HSE06 hybrid DFT run on AuCoTe₄ (C2/m, #12) finished: calculated band gap with spin-orbit coupling = 0.00 eV
r2SCAN meta-GGA run on IrYSi₂ (Cmcm, #63) finished: calculated band gap with spin-orbit coupling = 0.00 eV
r2SCAN meta-GGA run on ScHfPd3 (C2/m) finished: calculated band gap with spin-orbit coupling = 0.00 eV
HSE06 hybrid DFT run on Cu3Bi (P-3m1) finished: calculated band gap with spin-orbit coupling = 0.00 eV
r2SCAN meta-GGA run on Pt₆La₂As (C2/m, #12) finished: calculated band gap with spin-orbit coupling = 0.00 eV
r2SCAN meta-GGA run on BaAuSi (P213) finished: calculated band gap with spin-orbit coupling = 0.00 eV
HSE06 hybrid DFT run on CaBa₈B₆N₁₂ (Pm3̄m, #221) finished: calculated band gap with spin-orbit coupling = 3.19 eV
r2SCAN meta-GGA run on Ag5Sb (Amm2) finished: calculated band gap with spin-orbit coupling = 0.00 eV